According to r²SCAN, O6Sr3W [R-3] has a G of 39 GPa and a tensile modulus of 103 GPa.
According to r²SCAN, Ni23OsSi8 [P4/mmm] has a G of 119 GPa and a tensile modulus of 306 GPa.
At the GGA-PBEsol level, Li24NiP4Zn7 [P3m1] shows a G of 29 GPa and a tensile modulus of 70 GPa.
At the r²SCAN level, Au2Hf3Zr4N6 [R-3m] shows a G of 120 GPa and a tensile modulus of 302 GPa.
At the r²SCAN level, Zr4Ge4Sb3As [P4mm] shows a G of 78 GPa and a tensile modulus of 188 GPa.
According to r²SCAN, AsGa5Ir8Zn [P4mm] has a G of 90 GPa and a tensile modulus of 240 GPa.
According to r2SCAN+rVV10, LiS2Sm [C2/m] has a G of 33 GPa and a tensile modulus of 83 GPa.
According to r2SCAN+rVV10, Ag2CdSnTe3S [Cm] has a G of 13 GPa and a tensile modulus of 35 GPa.
According to r²SCAN, BeGe4Sb2Ti3 [P4/nmm] has a G of 83 GPa and a tensile modulus of 200 GPa.
At the r²SCAN level, 9R-BaRuO3 [R-3m] shows a G of 45 GPa and a tensile modulus of 120 GPa.
According to r²SCAN, CoF12LiMg4 [P2_1/m] has a G of 52 GPa and a tensile modulus of 131 GPa.
At the r²SCAN level, Cl5IrSn [P2_1] shows a G of 5 GPa and a tensile modulus of 12 GPa.
According to r²SCAN, NNi8 [Pmma] has a G of 75 GPa and a tensile modulus of 202 GPa.
According to r²SCAN, Ta4RePt2 [I4/mmm] has a G of 107 GPa and a tensile modulus of 281 GPa.
At the r2SCAN+U+rVV10 level, MoO6PSi [C2/c] shows a G of 45 GPa and a tensile modulus of 114 GPa.
According to r²SCAN, BaCaIr4 [P-3m1] has a G of 60 GPa and a tensile modulus of 159 GPa.
According to r²SCAN, N8Ti7 [P-43m] has a G of 173 GPa and a tensile modulus of 424 GPa.
According to r²SCAN, Mg3ScHf8Ti4N16 [I4/mmm] has a G of 193 GPa and a tensile modulus of 461 GPa.
At the r2SCAN+rVV10 level, Ag8Cd3MnS4SiSn3Te12 [Pm] shows a G of 13 GPa and a tensile modulus of 36 GPa.
At the r²SCAN level, CdPt2Ti [Pmmn] shows a G of 59 GPa and a tensile modulus of 161 GPa.
At the r²SCAN level, C4HfNb2Ti [I-4m2] shows a G of 212 GPa and a tensile modulus of 508 GPa.
According to r²SCAN, InZr3N2 [P63/mmc] has a G of 103 GPa and a tensile modulus of 257 GPa.
At the GGA-PBEsol level, kieserite-type MgSeO4·H2O [C2/c] shows a G of 29 GPa and a tensile modulus of 73 GPa.
At the r²SCAN level, Ca3HfO7Sn [Cc] shows a G of 75 GPa and a tensile modulus of 192 GPa.